{"compound": "low-density amorphous InGaZnO4 (5.53 g/cm³)", "system": "Zn atom (bonded to 5 O at 1.94 to 2.18 Å), defect-free, quenched sample 5", "method": "r2SCAN with semicore states", "remark": "such values missed their lab check; a learned potential made the glass; the sign means little, as η is near 1", "quadrupole coupling C_Q of ⁶⁷Zn [MHz]": -20.4}